When the Cr (100)/ML ZrSe3 contact is calculated with r2SCAN+rVV10 with HSE06 band edges (remark: the sheet didn't stay whole; this method failed a lab check: a barrier's change between two contacts, against spectra), the electron barrier is 0.047 eV and the hole barrier is 1.177 eV.

When I41/amd TbPO4(100) on I4/mcm BaTe2(101) is calculated with r2SCAN+rVV10 with HSE06 band edges (remark: 4f levels left out), the valence offset (film less substrate) is -3.80 eV and the conduction offset (film less substrate) is 3.03 eV.

We ran r2SCAN with HSE06 band edges on Er3Si5 on CdSe(0001) (remark: this method failed a lab check: a barrier's change between two contacts on one III–V crystal; this method failed a lab check: a barrier's change between two nitrides or other such compounds on Si or Ge; 4f levels left out) and found that its electron barrier is 0.21 eV and its hole barrier is 1.21 eV.

When Al- or Ga-site Be at the Al0.5Ga0.5As-on-GaAs(001) interface (at a coverage of 0.78 × 10¹⁴ atoms cm⁻²) is calculated with r2SCAN, the segregation energy (from the interior of GaAs) is 0.03 eV and the segregation energy (from the interior of Al0.5Ga0.5As) is -0.15 eV.

When cubic AlAs (110) grown on cubic GaP (110) is calculated with HSE06, the valence offset (film less substrate) is 0.10 eV.

We ran HSE06 on F-43m BeTe(110) on F-43m GaP(110) (remark: this method missed its lab check) and found that its conduction offset (film less substrate) is 0.61 eV.

When P6422 TaSi2(10-10) on R-3m RbNdSe2(10-14) is calculated with r2SCAN+rVV10, the shortest distance across is 2.54 Å and the interface dipole is 0.64 eV.

We ran r2SCAN+rVV10 on a film of cubic LaTe (100) on α-Co2Si (100) and found that its work of separation is 2.63 J/m², its shortest distance across is 2.10 Å and its contact potential is -1.18 eV.

When a film of cubic MgTe2 (100) on t-ZrO2 (001) is calculated with r2SCAN+rVV10, the work of separation is 0.65 J/m², the shortest distance across is 2.05 Å and the interface dipole is 0.36 eV.

When a ScCo/GaN (000-1) stack is calculated with r2SCAN, the interface energy is 0.76 J/m².

We ran a dielectric-dependent hybrid with spin–orbit coupling on the interface of SrxPb1−xHfO3 (x = 0.5) with BaHfxGe1−xO3 (x = 0.75) on a (001) BaHf0.75Ge0.25O3 substrate and found that its hole barrier from the first layer into the second is 0.991 eV, its calculated first layer's gap is 4.303 eV and its calculated second layer's gap is 5.848 eV.

We ran r2SCAN+rVV10 on a film of orthorhombic BaPd (010) on cubic LaAlO3 (110) (remark: this method failed a lab check: work of separation) and found that its work of separation is 0.67 J/m².

When I41md TaAs(103) on Fddd Ag2SO4(111) is calculated with r2SCAN+rVV10, the shortest distance across is 2.13 Å and the interface dipole is -0.14 eV.

We ran r2SCAN+rVV10 on Fm-3m PbS(110) on I-42d CuAlTe2(110) and found that its work of separation is 0.96 J/m², its shortest distance across is 2.23 Å and its interface dipole is -0.86 eV.

We ran a dielectric-dependent hybrid with spin–orbit coupling on the interface of KNbO3 with PbSnO3 on a (001) PbSnO3 substrate (remark: this method failed a lab check: barrier for electrons) and found that its electron barrier from the first layer into the second is 0.576 eV.

We ran r2SCAN+rVV10 on a film of cubic BaF2 (111) on tetragonal RbAlF4 (001) and found that its work of separation is 0.14 J/m², its shortest distance across is 2.83 Å and its interface dipole is 0.50 eV.